Crystal, Symmetry, System, experimental value, Method, Remark, Result
orthorhombic NbRhP, Pnma, -, -, r2SCAN, -, crystal density 8.85 g/cm³; energy above the lowest-energy combination of other phases -60 meV/atom; cohesive energy 6.06 eV per atom; electronic DOS g(EF) 0.59 per eV per atom
Ti3Pd4, I4/mmm, -, -, r2SCAN, -, average volume per atom 16 A^3/atom
Ce4Ni3Ga16, P4/mmm, -, -, r2SCAN, -, E_f -0.5 eV per atom
rhombohedral La2N, R-3m, (10-17)-oriented surface, -, r2SCAN, -, work function 2.4 eV
rhombohedral HgGa4As4Se, R3m, -, -, r²SCAN+rVV10, -, B0 70 GPa
triclinic aluminium vanadate (AlVO4), P-1, -, -, r2SCAN, -, modulus of rigidity 60 GPa; E-modulus 155 GPa
L21 AgAuZn2, -, -, -, r2SCAN, -, E_f -0.2 eV per atom
Ba3Mo2O9, R-3c, -, -, HSE06, without LO-TO splitting, maximum zone-center phonon frequency (no LO-TO splitting) 877 1/cm
orthorhombic LiInF4, Pbcn, -, -, "derived from HSE06, and from the study of self-trapping (r²SCAN, with the carrier's self-interaction removed), with any spin-orbit correction", -, calculated Eg (incl. any SOC shift) − STH level depth 2.28 eV
orthorhombic K2Th2Se5, Cmcm, -, -, r²SCAN+rVV10, -, average volume per atom 32 A^3/atom
monoclinic Hf3CuSi3, C2/m, "(0 1 0)-oriented surface, slab: large", -, RPBE, -, hydrogen adsorption energy calculated with the RPBE functional -0.926 eV
rhombohedral HgIn4As4Se, R3m, -, -, HSE06+D3, -, average volume per atom 28 A^3/atom
orthorhombic LaNiGe2, Cmcm, "(0 0 1)-oriented surface, spin-paired calculation", -, r2SCAN, -, work function 3.8 eV
trigonal La2OBr2, P-3m1, -, -, r²SCAN+rVV10, -, crystal density 5.86 g/cm³; energy above the lowest-energy combination of other phases 169 meV/atom; cohesive energy 5.33 eV per atom; electronic DOS g(EF) 0.05 per eV per atom
monoclinic Ta5Mo4Mn, C2/m, -, -, r2SCAN, -, total magnetic moment per atom 0.0 Bohr magnetons per atom
tetragonal CuCd2AlTe4, I-42m, -, -, r²SCAN+rVV10, -, average volume per atom 31 A^3/atom
Sc8As4Se3, C2/m, -, -, r2SCAN, -, average volume per atom 21 A^3/atom
tetragonal MnFeSn4, I422, -, -, r2SCAN, -, crystal density 8.08 g/cm³; energy above the lowest-energy combination of other phases 89 meV/atom; cohesive energy 3.39 eV per atom; electronic DOS g(EF) 0.47 per eV per atom
KSrVO4, Pnma, -, -, r2SCAN, -, total magnetic moment per atom 0.0 Bohr magnetons per atom
tetragonal In4PbBi3, I4/mcm, (2 1 3)-oriented surface, -, r2SCAN, "on the In2Bi side of (213), O next to In and Pb, H to In", dissociation barrier of adsorbed H2O (r2SCAN) 1.14 eV; energy barrier for dissociating gaseous H2O on the surface (r²SCAN) 0.89 eV; r²SCAN co-adsorption energy of adjacent H2O fragments 0.40 eV; r2SCAN transition-state energy for H2O dissociation 0.889 eV
Ag2BeGeS4, I-42m, -, -, HSE06, -, E_f -0.5 eV per atom
wurtzite magnesium selenide, -, -, "MgSe (NaCl type (B1), Fm-3m): formation enthalpy -272 kJ/mol (298 K)", HSE06, -, E_f -1.4 eV per atom
rhombohedral ordered LiTa0.75Nb0.25O3, R3, -, -, r²SCAN+rVV10, -, crystal density 6.82 g/cm³; energy above the lowest-energy combination of other phases 1 meV/atom; cohesive energy 6.57 eV per atom
Cd2ZnSe3, Cc, carriers: holes, -, HSE06, -, smallest principal hole effective mass (HSE06) 0.67 m0; largest principal hole effective mass (HSE06) 0.71 m0; assured hole density-of-states effective mass (HSE06) 0.92 m0; hole Fermi surface complexity factor (HSE06) 1.5; assured p-type complexity factor at the HSE06 level 1.5; minimum same-k energy spacing between the topmost valence band and the next near the valence band maximum in HSE06 0.01 eV
monoclinic HfTa5C6, C2/m, dilute-limit Ag incorporation, -, r2SCAN, -, enthalpy of solution of Ag 4.21 eV; Ag dissolution enthalpy under solute-saturated conditions 4.21 eV; Ag impurity relaxation volume Ω_rel 1.8 Å³
cubic ScNi, Pm-3m, -, -, r²SCAN+rVV10, -, B0 120 GPa
orthorhombic Ti2VO4, Imma, -, -, r²SCAN+U, -, modulus of rigidity 90 GPa; E-modulus 223 GPa
monoclinic CuPt2S4, P2/m, temperature: 300, -, r2SCAN, -, "largest eigenvalue of κ_lat (r2SCAN, phonon BTE, T = 300 K) 11.73 W/(m·K); Tr(κL)/3 of the isotopically pure material at 300 K (BTE, r2SCAN functional) 10.31 W/(m·K); τ_4ph⁻¹/τ_tot⁻¹ for heat-carrying modes (r2SCAN-BTE, T = 300 K) 11.0 %; κ-weighted median phonon MFP (r2SCAN, BTE, 300 K) 117.8 nm; r2SCAN-BTE κl ∥ a at 300 K 11.13 W/(m·K); κ_lat,b (300 K, BTE, r2SCAN) 10.83 W/(m·K)"
orthorhombic silver niobate (AgNbO3), Cmcm, -, -, a search for surface states (r²SCAN), may differ on a face or cut of like energy; a learned potential puts a cut that couldn't be used 0.12 J/m² lower; the crystal distorts in a learned potential, calculated extent of unoccupied surface states into the band gap 0.00 eV; calculated extension of filled surface states into the gap from the valence band edge 0.23 eV; calculated energy range of the band gap covered by surface states 0.23 eV
Ti3NbTl2C2, P3m1, -, -, r²SCAN+rVV10, -, calculated band gap 0.0 eV
FeCo3B4, Pm, dilute Cd solute, -, r2SCAN, -, enthalpy of solution of Cd 3.38 eV; Cd dissolution enthalpy under solute-saturated conditions 3.38 eV; Cd impurity relaxation volume Ω_rel 8.0 Å³
V3O5, P-1, (01-2) surface, -, r²SCAN+U, -, ΔE_H* (anion site) -0.73 eV